Formula, Case, Theory, Closest bonding distance of adsorbate Ti to surface Ta [Å]
"TiCl4 on unpassivated, bare Ta(110)", "molecular adsorption, coverage 0.81 nm⁻²", vdW-DF2, 2.73